First-principles data

According to r²SCAN, cubic Ca₃SbN (Pm3̄m) has a shear modulus of elasticity of 54 GPa and an elastic modulus (E) of 126 GPa.
At the r²SCAN level, orthorhombic Mn₂FeGe₃ (Cmmm) shows a shear modulus of elasticity of 83 GPa and an elastic modulus (E) of 205 GPa.
According to r²SCAN, orthorhombic Sc₂FeRu₂Rh₃B₂ (Pbam) has a shear modulus of elasticity of 106 GPa and an elastic modulus (E) of 273 GPa.
According to r²SCAN, C15 LaPt₂ has a shear modulus of elasticity of 65 GPa and an elastic modulus (E) of 170 GPa.
At the PBEsol level, rock-salt scandium antimonide (Fm3̄m) shows a shear modulus of elasticity of 38 GPa and an elastic modulus (E) of 97 GPa.
According to r2SCAN+U, orthorhombic BaVSi₂O₇ (Cmcm) has a shear modulus of elasticity of 55 GPa and an elastic modulus (E) of 140 GPa.
According to r2SCAN+U, Cu6FeO8 (Fm-3m) has a shear modulus of elasticity of 39 GPa and an elastic modulus (E) of 108 GPa.
At the r²SCAN level, DyCuAl (P-62m) shows a shear modulus of elasticity of 44 GPa and an elastic modulus (E) of 114 GPa.